First-principles data

## monoclinic As2Se3 (P21/c), interstitial F
DD-RSH-CAM results
remark: a lower state may be missing; a charge may not be stable; the guest may have taken a host atom's site; this method missed its lab check
max. stable charge state q: 3 e